Calculated properties

Formula  Space group  Case  Method  PAW-sphere p spin population of the atom [electrons]
InGaZnO₄  P2/m  Si–Li defect pair (SiGa–LiZn), Ga and Zn ordered in rows, charge +1, spin 1/2, about C1 symmetry, nucleus: O with 2 Ga at 1.86 to 2.08 Å and 2 Zn at 2.04 to 2.05 Å, 2.68 Å from the atom with the most spin  HSE06  0.036